{"compound": "Ba2OsH6", "space_group": "Fm-3m", "method": "G0W0 with the Bethe-Salpeter equation (from r²SCAN)", "lowest direct exciton energy (G0W0+BSE) [eV]": 2.80, "calculated exciton binding energy Eb accounted for in the optical band gap [eV]": 0.96}
{"compound": "plumbous iodide", "space_group": "R3m", "method": "G0W0 with the Bethe-Salpeter equation (from r²SCAN)", "lowest direct exciton energy (G0W0+BSE) [eV]": 3.50, "calculated exciton binding energy Eb accounted for in the optical band gap [eV]": 0.24}